Calculations on Mn substituting for Si at the Σ5 (310)[001] symmetric tilt grain boundary in fluorite NiSi2 (one solute atom per 0.92 nm²) with GGA-PBEsol (remark: not checked against measurements) yield an energy change on moving the solute from a substitutional site in bulk NiSi<sub>2</sub> to the most stable segregation site of 0.06 eV.